Calculated properties

formula	space group	theory	result
BaMg3Zn2	P6/mmm	r2SCAN	density 3.77 g/cm³; energy above competing phases 22 meV/atom; cohesive energy 1.82 eV/atom; states at Fermi level 0.61 per eV per atom
SrPdH$_{6}$	F$\bar{4}$3m	r2SCAN+rVV10	density 3.24 g/cm³; energy above competing phases 99 meV/atom; cohesive energy 2.83 eV/atom
ScPtBi	F-43m	r2SCAN	density 10.92 g/cm³; energy above competing phases -166 meV/atom; cohesive energy 5.05 eV/atom; states at Fermi level 0.01 per eV per atom
ScHfB4	P6/mmm	r2SCAN	density 7.41 g/cm³; energy above competing phases 5 meV/atom; cohesive energy 6.86 eV/atom; states at Fermi level 0.21 per eV per atom